{"formula": "TcKCl5", "sg": "P-1, no. 2", "xc": "r²SCAN+rVV10 shifted to the HSE06 gap", "theoretical E_onset − Eg [eV]": 0.62, "energy at which direct absorption first reaches 10 per micrometre [eV]": 3.24, "linear absorption coefficient (direct transitions, 589 nm) [per μm]": 0.00, "ideal solar cell efficiency for a 0.5 μm thick absorber with direct absorption only [%]": 6.0}
{"formula": "Bi2SF4", "sg": "P42/mnm", "xc": "r²SCAN shifted to the HSE06 gap", "theoretical E_onset − Eg [eV]": 0.14, "energy at which direct absorption first reaches 10 per micrometre [eV]": 3.06, "linear absorption coefficient (direct transitions, 589 nm) [per μm]": 0.00, "ideal solar cell efficiency for a 0.5 μm thick absorber with direct absorption only [%]": 10.6}
{"formula": "RhTlF6", "sg": "C2/m, no. 12", "xc": "r²SCAN+rVV10 shifted to the HSE06 gap", "theoretical E_onset − Eg [eV]": 0.23, "energy at which direct absorption first reaches 10 per micrometre [eV]": 3.15, "linear absorption coefficient (direct transitions, 589 nm) [per μm]": 0.00, "ideal solar cell efficiency for a 0.5 μm thick absorber with direct absorption only [%]": 5.8}
{"formula": "Hg2As3Br", "sg": "C2/c, no. 15", "xc": "r²SCAN+rVV10 shifted to the HSE06 gap", "theoretical E_onset − Eg [eV]": 0.38, "energy at which direct absorption first reaches 10 per micrometre [eV]": 2.03, "linear absorption coefficient (direct transitions, 589 nm) [per μm]": 18, "ideal solar cell efficiency for a 0.5 μm thick absorber with direct absorption only [%]": 19.5}